Simulation summary

formula, symmetry, system, theory, remark, "E(q = -4, Req of q = -5) − E(q = -4, Req of q = -4) [eV]", "HR factor, q = -4, starting at the q = -5 geometry", effective vibrational energy ħΩ of the charge -4 state along the -4/-5 configuration coordinate [meV], "E(q = -5, Req of q = -4) − E(q = -5, Req of q = -5) [eV]", "HR factor, q = -5, starting at the q = -4 geometry", effective vibrational energy ħΩ of the charge -5 state along the -4/-5 configuration coordinate [meV]
HfZrO₄ (hafnium zirconate), Pc, "substitutional Rh impurity at the Hf site, N↑ − N↓ equivalent to 1 μB at q = -4 and 0 μB at q = -5, higher-lying local minimum at q = -5", HISS, it has rearranged away from the named sites; one charge is never the lowest (negative U); such values missed their lab check, 1.20, 41, 24, 1.19, 39, 26